formula & symmetry & method & theoretical bandgap [eV] \\
\hline
ZnPbTe2 & P-4m2 & DD-RSH-CAM & 0.84 \\